PBEsol predicts that Nb₈Ru₃Cu₅ (No. 99) has a lowest optical phonon at the zone centre (negative if imaginary) of 57.30 cm⁻¹.

PBEsol gives Ca₂PtO₄ (No. 65) a lowest optical phonon at the zone centre (negative if imaginary) of 117.1 cm⁻¹.

PET-MAD-S 1.6 (machine-learned potential) gives CsBaHgBi (No. 216) a lowest optical phonon at the zone centre (negative if imaginary) of 29.75 cm⁻¹.

PBEsol gives TaF₃Cl (No. 221) a lowest optical phonon at the zone centre (negative if imaginary) of -102.8 cm⁻¹.

MEAM (force field) gives B2 CuZr (+4.5% [111] uniaxial strain, lateral dimensions fixed) a lowest optical phonon at the zone centre (negative if imaginary) of 148.5 cm⁻¹.

MACE-MPA-0 (machine-learned potential) predicts that HfMn₃Zn₈ (No. 156) has a lowest optical phonon at the zone centre (negative if imaginary) of 15.22 cm⁻¹.

PET-OMat-S (machine-learned potential) gives Fe₄CoPt₃ (No. 123) a lowest optical phonon at the zone centre (negative if imaginary) of 53.64 cm⁻¹.

PBEsol gives TaPt₂Ni (No. 119) a lowest optical phonon at the zone centre (negative if imaginary) of 120.6 cm⁻¹.

MACE-MPA-0 (machine-learned potential) gives TiCo₄Ni (No. 216) a lowest optical phonon at the zone centre (negative if imaginary) of 75.51 cm⁻¹.

PET-OMat-S (machine-learned potential) gives TiPt₆Ge₆ (No. 191) a lowest optical phonon at the zone centre (negative if imaginary) of -79.44 cm⁻¹.

PET-OMat-S (machine-learned potential) gives Co₄P₆N₁₂S (No. 217) (remark: not the ground state) a lowest optical phonon at the zone centre (negative if imaginary) of 132.8 cm⁻¹.

HSE06 predicts that TiWInC (No. 186) has a lowest optical phonon at the zone centre (negative if imaginary) of 62.49 cm⁻¹.